Calculated properties

[DFT (r2SCAN)] IrY2Ge2 [C2/m, No. 12]: energy cost of releasing solid yttrium = 1.59 eV per Y atom